crystal	symmetry	theory	remark	excess enthalpy over a mechanical mixture of P4/nmm ZnSe and P4/nmm CdSe [meV atom⁻¹]
ordered Zn₀.₇₅Cd₀.₂₅Se	I4̄2m	MACE-MPA-0+D3(BJ) (machine-learned potential)	doubtful: the cell and its end members may not have kept one structure	19.40